| compound | symmetry | system | theory | remark | result |
|---|---|---|---|---|---|
| BaGa3(10-11) | P63/mmc | 3.6 Å thin film | HISS+SOC | - | theoretical direct gap Eg,dir 0.547 eV |
| AlHf2Ni2Sb | I-42d | - | DFT-PBEsol | - | atomic volume 18 A^3/atom |
| CsIn5S8 | C2/m | neutral In-site vacancy (V_In) (site 2 of 3), periodic cell with 28 atoms | DFT (r2SCAN) | - | M_tot per cell 1 μ_B; largest on-site spin moment 0.338 μ_B |
| In3MgSc4 | Pmma | - | r2SCAN+SOC | - | DOS within ~0.4 eV of EF 0.735 states/eV per atom |
| TiW4(110) | I4/m | 10.0 Å thin film | mBEEF | - | theoretical band-gap energy 0.0 eV |
| AsCdGeP(010) | Cc | 16.5 Å thin film | hybrid DFT (HSE06) | - | theoretical band-gap energy 1.3 eV |
| NbS2 | P-6m2 | free-standing 2D crystal, 1-layer slab | r2SCAN+D3(BJ) | - | mean NN distance 2.476 Å; separation of the outermost nuclei along the surface normal 3.104 Å; a 3.341 Å |
| Sr4SeSI4 | C2/m | - | rev-vdW-DF2 | - | bulk modulus B 19 GPa |
| K3NaSn2Zn2 | Pm | neutral H interstitial (H_i), periodic cell with 32 atoms | DFT (r2SCAN) | doubtful | M_tot per cell 0.250 μ_B; largest on-site spin moment 0.014 μ_B |
| ZrPdIn5 | P4/mmm | neutral Pd vacancy, 28-atom cell | r2SCAN+SOC | - | DOS within ~0.4 eV of EF 0.440 states/eV per atom |
| Pt4S3Se3Te2 | Cm | free-standing 2D crystal, 1-layer slab | HISS+SOC | - | theoretical band-gap energy 0.5 eV |
| NiRhSb2Ti2(11-20) | R3m | 4.2 Å thin film | DFT (r2SCAN) | doubtful: it includes the strain energy of another functional's geometry | specific surface energy 1.4 J/m² |